SnSiO4 (space group P312), P312 order with 12% unlike pairs
functional: MACE-MPA-0+D3(BJ) (machine-learned potential)
energy relative to the P63 order: 6.731 meV/atom